Simulation summary

Crystal, Symmetry, Theory, G-modulus [GPa], Young's modulus E [GPa]
Ba3Cu2O6, "I4/mmm, #139", r2SCAN meta-GGA, 49, 126
MgPtMoO6, "P312, #149", r2SCAN meta-GGA, 55, 144
Y2ThNi2, "C2/m, #12", r2SCAN meta-GGA, 26, 70
BeTiN2, "Pnma, #62", r2SCAN meta-GGA, 114, 288
AgHgSI, "P2_12_12_1, #19", r²SCAN+rVV10, 7, 20
CuBe4AlO6, P63/mmc, r²SCAN+U, 126, 315
Sc4RuCl6, "Pbam, #55", r²SCAN+rVV10, 17, 41
Nb2Ni5Cu, "Pm, #6", r2SCAN meta-GGA, 82, 220